DFT results

Crystal  Symmetry  System  Theory  Average lateral strain [%]
AuGeLu  #186  under uniaxial strain of -1% in the [1-100] direction  PBEsol  0.373
GaIn3Sc4Sr4  #107  under uniaxial strain of +1% in the [110] direction  PBEsol  -0.265
1T-NbTe2  P-3m1  -0.5% uniaxial strain along [1-100]  r2SCAN+D3(BJ)  0.121
AgCuSc2Se4  #121  under uniaxial strain of +0.75% in the [001] direction  r²SCAN  -0.290